DFT results

Calculations on Co4Ge (P213) with DFT (r2SCAN) yield a magnetic moment per atom of 1.36 Bohr magnetons per atom. With DFT (PBEsol), we obtain for Ba6CsO21Zr7 (R-3, rhombohedral) a magnetic moment per atom of 0.00 Bohr magnetons per atom.